First-principles data

compound, symmetry, system, functional, remark, result
dissociation of adsorbed Al(CH₃)BrCl into adsorbed AlBrCl and CH₃ on the Al-terminated Al₃Ti(110) surface, -, -, rev-vdW-DF2, this method puts whole depositions too far uphill, reaction energy (each species adsorbed separately) 0.34 eV
NbP, "I4₁md, #109", "freestanding NW (wire axis ∥ [110], D = 1.25 nm), Nb₁₈P₁₈ per period, 36 atoms in total", DFT (r2SCAN), "partly reconstructed from the ideal cut; magnetic here, unlike the bulk, perhaps spuriously", mean change in bond length on relaxing from the ideal cut 1.0 %; largest distance between nuclei across the wire 11.9 Å
Ru(0001) with a terrace Cl coverage of 1.0 nm⁻², -, "etch step *RuO + *Cl → RuOCl(g) (the Ru is an adatom, and takes Cl from the terrace), surface area of 1.01 nm² per cell", r2SCAN+rVV10, not checked against measurements; a higher saddle may lie on the way; a structure isn't fully relaxed; the open-shell product is less sure, "overall barrier (largest rise from any state to a later one, desorption included) 5.58 eV"
"anion dissociation (TaHF₂⁻ → TaHF⁻ + F, gas phase)", -, -, ωB97M-V//ωB97X-D3(BJ), not checked against measurements, dissociation energy at 0 K 6.61 eV
NH₂⁺ + InH₂ + 2e⁻ fragmentation channel of gas-phase InH₂(NH₂) under electron impact, -, -, r2SCAN-D4//ωB97X-D3(BJ), not checked against measurements, thermochemical threshold energy at 0 K 14.16 eV
"CoSi₂(111) (bare, Si-Co-Si termination)", -, "Si atom (in ClHSi; bonded to H and Cl, and to Co and Si of the surface) of reacted SiH2Cl2 (split into ClH2Si (on Co and Si) and Cl (on Co and Si)), at a coverage of 0.91/nm²", RPBE ΔSCF on r2SCAN+rVV10 geometries, "its lab check passed, but had no case like this; other products may be lower", "core-level Si 2p3/2 binding energy (from the Fermi level, calibrated to one measured line) 100.58 eV; core-level Si 2p3/2 binding-energy shift (relative to the substrate's own line) 1.09 eV"
gas-phase reaction MoOI4 → MoOI3 + I, -, -, a collision-limit estimate on ωB97M(2)//PBE0-D3(BJ), not checked against measurements, log10 of an upper bound on the high-pressure rate constant in s⁻¹ (200 °C) 9.8; log10 of an upper bound on the high-pressure rate constant in s⁻¹ (300 °C) 11.1; log10 of an upper bound on the high-pressure rate constant in s⁻¹ (400 °C) 12.0
the gas-phase reaction SiH3(NH2) → SiH2(NH2) + H, -, -, a collision-limit estimate on r2SCAN-D4//PBE0-D3(BJ), not checked against measurements, log10 of an upper bound on the high-pressure rate constant in s⁻¹ (200 °C) -22.9; log10 of an upper bound on the high-pressure rate constant in s⁻¹ (300 °C) -16.0; log10 of an upper bound on the high-pressure rate constant in s⁻¹ (400 °C) -11.1
Si, -, "Zn-Fe pair (Zn(Si)–Feᵢ), charge -1, spin 3/2, about C3v symmetry, nucleus: Fe with 1 Zn at 2.46 Å and 9 Si at 2.46 to 2.81 Å, part of the defect and with the most spin", PBEsol on HSE06 geometries, -, net spin on the atom (in its Voronoi cell) 2.243 electrons
CH on Al-terminated Al₃Ta(110), -, -, RPBE//rev-vdW-DF2, the same calculation in rev-vdW-DF2 missed its lab check, formation energy (against CH4(g) and H2(g)) 1.81 eV
Cl-loss channel forming Te(CF₃)⁻ in DEA to gaseous Te(CF₃)Cl, -, -, ωB97M-V//ωB97X-D3(BJ), not checked against measurements, thermochemical threshold energy at 0 K -0.06 eV
gas-phase DEA reaction SeO₂ + e⁻ → SeO + O⁻, -, -, ωB97M-V//ωB97X-D3(BJ), not checked against measurements, thermochemical threshold energy at 0 K 2.50 eV
InAl7N8, Cm, "B on N's site, an ordered alloy, on the 2a site with 4 Al neighbours at a mean 1.94 Å", hybrid DFT (HSE06), the host's gap may be too narrow, transition level above valence band (+4/+1) 1.38 eV; transition level below conduction band (+4/+1) 3.17 eV; transition level above valence band (+1/0) 1.81 eV; transition level below conduction band (+1/0) 2.74 eV; transition level above valence band (0/-1) 2.56 eV; transition level below conduction band (0/-1) 1.99 eV
gas-phase ion-pair formation e⁻ + Zr(NMe2)(OH) → Zr(OH)⁺ + NMe2⁻ + e⁻, -, -, r2SCAN-D4//ωB97X-D3(BJ), not checked against measurements; a ground state's spin is unsure, thermochemical threshold energy at 0 K 9.33 eV
Ti₂N, "P4₂/mnm, #136", "Mn substituting for Ti (Mn(Ti)), chemical potentials bounded by the elemental phases or spontaneous vacancy formation, competing compounds not considered", DFT (r2SCAN), not checked against measurements, "solution energy (Ti-rich, Mn from bulk Mn) 1.73 eV; solution energy (N-rich, Mn from bulk Mn) -0.47 eV"
"methylated a-SiO₂ slab modeling SiOCH, bearing 2.8 Si-CH₃ groups and 1.4 OH groups per nm²", -, "reaction O-H* + SiCl4 → O-SiCl3* + HCl, in-plane cell area 1.45 nm², pressure of the gas 10 Pa", transition-state theory on rev-vdW-DF2//r2SCAN+rVV10, not checked against measurements; one patch of a glass that a learned potential made; the slab may have a lower form, Arrhenius activation energy of desorption of the gaseous product (250 °C) 0.14 eV; log10 of the rate constant of desorption of the gaseous product in s⁻¹ (250 °C) 12.4
coherent epitaxial Cu film on Fe(100), -, -, RPBE, the same calculation in r2SCAN+rVV10 missed its lab check on wetting, "energy per atom to add monolayer 1 from the unstrained bulk metal (negative if it wets) -0.15 eV; energy per atom to add monolayer 2 from the unstrained bulk metal 0.02 eV; energy per atom to add monolayer 3 from the unstrained bulk metal 0.03 eV; change in surface energy from the first monolayer, against the bulk metal -0.30 J/m²; binding energy per atom of the first monolayer against free atoms (positive if bound) 3.19 eV; energy per atom to bury the first monolayer under the substrate's top layer 0.76 eV"
unsupported 3-cation-layer HfO₂ (110) slab cleaved from the tetragonal P42/nmc phase, -, "hkl relative to a 3.6 Å × 3.6 Å × 5.2 Å cell, unpassivated", r2SCAN+rVV10, "not checked against measurements; the film left that phase as it relaxed, and what it became depends on the search", "mean cation Bader charge in cation layer 1 (counted from the surface, mean of both faces) 2.58 e; mean cation Bader charge in cation layer 2 (counted from the surface, mean of both faces) 2.63 e"
"bare cubic TaN(100), distorted", -, "reaction Ru(dmpd)2 → C14H21Ru* + H* (by C-H scission, on the surface's metal atoms; Ru(dmpd)2 = bis(2,4-dimethylpentadienyl)ruthenium), 1.54 nm² cell", rev-vdW-DF2//r2SCAN+rVV10, r2SCAN+rVV10 missed its lab check on barriers; its electronic state is in doubt; other bonds change too; the ideal slab's distortion is peculiar to this cell, transition-state energy (relative to the separated reactants) -3.32 eV
wurtzite AlN with In on 4.17% of the cation sites and Gd on 4.17% of the cation sites, -, "stress-free, one quasi-random Al44In2Gd2N48 cell", r2SCAN+rVV10, -, density 3.834 g/cm³; effective polar phonon frequency (perpendicular to c) 644 cm-1; effective polar phonon frequency (along c) 586 cm-1
Re on Mo's site in free-standing monolayer MoS2 (2H) under 4% biaxial tension, -, -, rev-vdW-DF2, depends on the cell's size; not checked against measurements, formation energy when neutral (from hcp Re and bcc Mo) 1.62 eV
"fluorinated anatase TiO2(001), with 4.7 terminal F per nm²", -, "etch step *TiF + HCl(g) → *TiF-Cl + H (on 1 F) (HCl splitting its H-Cl bond), surface area of 1.28 nm² per cell", r2SCAN+rVV10, -, length of the new Ti-Cl bond in the product 2.31 Å
LuNi₂Ge₂, "I4/mmm, #139", crystal structure from r2SCAN, r2SCAN + spin-orbit coupling + Boltzmann transport with a constant mean free path, not checked against measurements, "transverse orbital magnetoresistance Δρ/ρ (averaged over three axes, with field times mean free path at 100 T nm) 0.84 %; transverse orbital magnetoresistance Δρ/ρ (averaged over three axes, with field times mean free path at 1000 T nm) 21 %; longitudinal orbital magnetoresistance Δρ/ρ (averaged over three axes, with field times mean free path at 100 T nm) 0.39 %; longitudinal orbital magnetoresistance Δρ/ρ (averaged over three axes, with field times mean free path at 1000 T nm) 10 %"
low-density non-crystalline InGaZnO₄ (mass density 5.53 g/cm³), -, "O atom (bonded to 2 In and 1 Ga at 1.80 to 2.15 Å), pristine, quenched model 2", DFT (r2SCAN), such values missed their lab check; a learned potential made the glass, quadrupole coupling C_Q of ¹⁷O 5.95 MHz; field-gradient asymmetry η 0.46